[rev-vdW-DF2] W₃Se₃S₂Te (Cm), +2.25% shear, axes [100] and [010]: average electron effective mass = 0.60 m0
[rVV10] CH4N2Se (Pmc21), +5.4% shear strain between [100] and [001]: average electron effective mass = 2.24 m0